## CaRh$_{3}$GaGe [P$\bar{6}$m2]
GGA-PBEsol results
density of states within about 0.2 eV of the Fermi energy: 0.481 states/eV per atom
Hill-averaged shear modulus G$_{H}$: 74.12 GPa
Young's modulus (Voigt–Reuss–Hill average): 190.6 GPa
elastic constant C$_{11}$: 218.9 GPa
elastic constant C$_{12}$: 74.83 GPa
elastic constant C$_{13}$: 124.8 GPa